Simulation summary

rev-vdW-DF2 predicts that SnZnS2 (space group R3m) has a formation energy from the elements of -0.56 eV atom⁻¹. PBE predicts that Cu2TaNbO6 (space group #155) (remark: doubtful: it includes the strain energy of another functional's geometry) has a formation energy from the elements of -1.94 eV atom⁻¹. PBE predicts that Er3Co8Sn4 (space group #186) has a formation energy from the elements of -0.30 eV atom⁻¹. LDA predicts that In2GaSb3 (space group #44) (remark: doubtful: it includes the strain energy of another functional's geometry) has a formation energy from the elements of -0.10 eV atom⁻¹. PBE+U predicts that Fe2NiV6O18 (space group #2) has a formation energy from the elements of -2.14 eV atom⁻¹. SevenNet-l3i5 (machine-learned potential) predicts that HfSi3O8 (space group C222) has a formation energy from the elements of -2.66 eV atom⁻¹. PBE predicts that NiRu (space group P4/mmm) has a formation energy from the elements of 0.15 eV atom⁻¹. r2SCAN+rVV10 gives InGaS2 (space group R3m) (remark: doubtful: it includes the strain energy of another functional's geometry) a formation energy from the elements of -0.74 eV atom⁻¹. r2SCAN predicts that ScAuGe (space group #186) has a formation energy from the elements of -0.80 eV atom⁻¹. PBE gives HfNiAu3 (space group #62) a formation energy from the elements of -0.38 eV atom⁻¹. PBE predicts that Zn2SnGeO6 (space group #146) has a formation energy from the elements of -1.49 eV atom⁻¹. PBE gives Li2SrGa2 (space group #139) a formation energy from the elements of -0.30 eV atom⁻¹. revTPSS gives ZrSiO4 (space group Ima2) (remark: doubtful: it includes the strain energy of another functional's geometry) a formation energy from the elements of -2.94 eV atom⁻¹. Experimentally, ZrSiO4 (zircon, I41/amd) has a formation enthalpy of -2033.4 kJ/mol. MACE-MPA-0 (machine-learned potential) gives Sr2Ir2O5 (space group #123) a formation energy from the elements of -1.60 eV atom⁻¹. PBE predicts that Sr2HfTiO6 (space group I4/m) has a formation energy from the elements of -3.29 eV atom⁻¹. r2SCAN gives a sheet of In2SeS a formation energy from the elements of -0.67 eV atom⁻¹.